Computed values

When NH₃ adsorbate on Si(110) with a complete Si–H termination layer (coverage 0.80 per nm², intact) is calculated with RPA+rSE@PBEsol//r2SCAN+rVV10 (remark: not checked against measurements), the adsorption energy, negative when adsorption is favourable is -0.16 eV.